Calculated properties

- tetragonal In$_{6}$NiY [P4/mmm]: r2SCAN interband contribution to ε$_{2}$ at 3 eV 16, interband contribution to ε$_{2}$ at 5 eV 4.4
- tetragonal Al$_{3}$Cu$_{2}$Mn [P4/mmm]: r2SCAN interband contribution to ε$_{2}$ at 3 eV 17, interband contribution to ε$_{2}$ at 5 eV 7.2